We ran MP2 (Psi4, basis: jun-cc-pV(Q+d)Z) on the H2(HO)Si–OH molecular system and found that its D(Si–O) is 5.960 eV and its ΔE for the reaction with one F atom is -1.225 eV.
When the H3Si–OSi(OH)3 molecular system is calculated with OrbMol (a learned potential, on PBE0 structures), the D(Si–O) is 5.638 eV, the ΔE for the reaction with one F atom is -0.597 eV and the ΔE_rxn (with CF radical) is -0.962 eV.